Simulation summary

gaseous Mn(OH)(Me-amd), name: (N,N'-dimethylacetamidinato)(hydroxo)manganese / ωB97M-V without VV10//ωB97X-D3(BJ) (remark: not checked against measurements) / mean static electronic polarizability 14.7 Å³
gaseous AsCl2(NiPr2), name: dichloro(diisopropylamino)arsine / ωB97M-V without VV10//ωB97X-D3(BJ) (remark: not checked against measurements) / mean static electronic polarizability 21.0 Å³